Computed values

amorphous HfO2 surface at a coverage of 6.7 OH per nm², Cl atom (in C2H6ClSi; bonded to Si; accepting an H bond from O) of reacted SiMe2Cl2 (split into C2H6ClSi (on O) and Cl (on Hf)), θ = 0.84 nm⁻² / PBEsol ΔSCF on r²SCAN+rVV10 geometries (remark: its lab check passed, but had no case like this; one small patch, and a learned potential made the glass; other products may be lower) / Cl 2p3/2 core-level binding energy (CLBE, from the surface's pre-adsorption vacuum level, aligned to one measured peak): 204.24 eV